formula & space group & case & theory & remark & result \\
\hline
KBe$_{4}$As$_{2}$P & C2/m & - & hybrid DFT (HSE06) & - & ⟨d⟩ from the K site to its 18 NNs 3.576 Å \\
B$_{5}$AlN$_{4}$P$_{2}$ & R3 & - & rSCAN & - & m$_{e}$* 0.68 mₑ \\
ordered Mg$_{0.2}$Cd$_{0.8}$S$_{0.8}$Te$_{0.2}$ & R3m & +1.2% uniaxial deformation along [0001] & DFT (r2SCAN) & - & atomic volume 26.7 Å^3/atom \\
Hg2Cd2S2TeSe & P4/mmm & - & PET-MAD-S 1.6 (machine-learned potential) & without LO-TO splitting & ω$_{max}$(Γ) 193 cm^-1 \\
tetragonal LiYO2 & I41/amd & - & B1WC & - & theoretical direct gap E$_{g}$,dir 5.767 eV \\
TaMoIr$_{2}$Co$_{4}$ & Cmmm & -1.5% uniaxial deformation along [001] & DFT (PBEsol) & - & magnetization M 0.04 μB/atom \\
Sc$_{5}$PtAg$_{4}$ & P4/mmm & - & DFT (PBEsol) & - & C44 49.89 GPa; Poisson's ratio (Hill) 0.328; longitudinal acoustic velocity (polycrystalline average) 4.527 km/s; transverse acoustic velocity v$_{T}$ in polycrystalline form 2.292 km/s; Debye temperature from elastic wave velocities 287.0 K \\
SrMnNiGa$_{2}$ & C2 & - & PET-OMat-S (machine-learned potential) & - & incompressibility 47 GPa \\
C$_{14}$H$_{14}$N$_{4}$Se$_{4}$ & P$\bar{1}$ & - & rVV10 & - & incompressibility 17 GPa \\
double perovskite Sr2AlTaO6 & Fm-3m & +2% uniaxial strain along [110] & SevenNet-l3i5 (machine-learned potential) & - & energy relative to the unstrained structure 3.801 meV/atom; uniaxial tensile stress (negative in compression) 4.983 GPa \\
SrGa6 & Pm-3m & - & SevenNet-l3i5 (machine-learned potential) & - & atomic volume 29.6 Å^3/atom \\
Mg$_{5}$PdIn$_{2}$ & I4/mmm & -0.5% (001) biaxial strain & mBEEF & - & theoretical band gap 0.00 eV \\
Co$_{2}$NiPd & P2$_{1}$/m & - & optB88-vdW & - & magnetization M 1.08 μB/atom \\
LaSi$_{3}$ & Pm$\bar{3}$m & - & GAM & - & E$_{f}$ -0.24 eV atom⁻¹ \\
GeSn$_{6}$C & R3m & at p = 8 GPa & DFT (r2SCAN) & - & relative volume change -12.55 % \\
Y2Co5Sb2 & P4/mmm & - & PET-OMat-S (machine-learned potential) & - & C11 90.41 GPa; C12 97.64 GPa; C13 103.1 GPa; C33 119.8 GPa; C44 16.00 GPa \\
Pt$_{3}$In$_{2}$ & P6$_{3}$/mmc & -3% uniaxial deformation along [1$\bar{1}$00] & MS1 & doubtful & DOS within ~0.4 eV of E$_{F}$ 0.230 states/eV per atom \\
Ge$_{3}$Cl$_{4}$Br$_{2}$ & P$\bar{3}$m1 & lattice fixed to that of Sn$_{3}$Cl$_{4}$Br$_{2}$ & DFT (LDA) & - & hole effective mass (harmonic mean over directions) 1.713 mₑ \\
ordered HgGaS$_{1.5}$Se$_{0.5}$ & R3m & - & HSE06+D3(BJ) & - & m$_{e}$* 0.12 mₑ \\
VAg$_{3}$ & Pm$\bar{3}$m & - & PBEsol+DMFT & - & maximum dynamically screened moment of a d shell in the paramagnetic state 3.557 μ_B; maximum instantaneous local moment of a d shell 3.668 μ_B \\
CoNi$_{12}$Au$_{3}$ & P4/mmm & - & PET-OMat-S (machine-learned potential) & without LO-TO splitting & ω$_{max}$(Γ) 270 cm^-1 \\
VFeAu4 & Cmmm & - & DFT (PBEsol) & doubtful & crystallographic density D$_{x}$ 15.89 g/cc; average nearest-neighbour interatomic distance 2.714 Å; lattice parameter along the a axis 3.971 Å; length of lattice vector b 11.91 Å; length of lattice vector c 3.951 Å; ⟨d⟩ from the Au site to its 12 NNs 2.835 Å \\
CdGePAs & Cc & - & DFT (r2SCAN) & - & atomic volume 23.8 Å^3/atom \\
ordered In$_{0.6}$Al$_{0.4}$P$_{0.2}$Sb$_{0.8}$ & Cm & - & r2SCAN+rVV10 & - & theoretical direct gap E$_{g}$,dir 0.592 eV \\